Simulation summary

We ran SOGGA on orthorhombic dichromium boride ((001) plane strained biaxially by +3.6%) and found that its density of states within about 0.4 eV of the Fermi energy is 0.871 states/eV per atom.

We ran HSEsol on CoFe8Pt3 (space group No. 10) and found that its density of states within about 0.4 eV of the Fermi energy is 0.288 states/eV per atom, its degree of spin polarisation around EF is -36.74 % and its largest single-site spin moment (m_max) is 3.435 Bohr magnetons.